We ran r2SCAN meta-GGA on CoNiB$_2$ (Pm, #6) and found that its crystal density is 7.454 g/cm³, its ⟨d$_{NN}$⟩ is 1.930 Å, its avg. distance from Ni to its 7 NNs is 2.126 Å and its avg. distance from Co to its 7 NNs is 2.119 Å.